Task: estimate the r2SCAN meta-GGA result for tetragonal Cs2SnCl4I2 (space group I4/mmm, tetragonal).
Answer: formation energy -1.6 eV per atom

Task: estimate the HSE06 hybrid DFT result for rhombohedral Ba2SrP2O8 (space group R-3m, rhombohedral).
Answer: formation energy -3.1 eV per atom

Task: estimate the rev-vdW-DF2 result for hexagonal AsSb (space group P63mc, hexagonal).
Answer: formation energy 0.2 eV per atom

Q: What does DFT-LDA give for rhombohedral Hf2IrGa3 (space group R-3m, rhombohedral) (remark: doubtful: it includes the strain energy of another functional's geometry)?
A: The formation energy is -0.6 eV per atom.